HSE06 ΔSCF on r²SCAN+rVV10 geometries gives an N atom (in C7H13HfN2; bonded to 2 C and Hf; accepting an H bond from N) of the adsorbed product of the step N-Hf(C5H5)(NMe2)2* + NH3 → N-Hf(C5H5)(NH2)(NMe2)* + HNMe2 (earlier: HfCp(NMe2)3 binds at N-H and loses NMe2 as HNMe2) on β-Si3N4(0001) with 6.0 NH2 and 6.0 NH per nm² (coverage 0.67 per nm²) (remark: not checked against measurements; the product may have lower forms) a N 1s CLS referenced to N bonded to 2 C and Hf in free CpHf(NMe2)3, average of 3 like atoms of -1.03 eV.